ilmenite KSbO₃ by mBJ → calculated E_gap 4.38 eV
monoclinic MgGeO₃ (C2/m, #12) by WC (remark: doubtful) → orientationally averaged effective hole mass (harmonic average) 6.748 m_0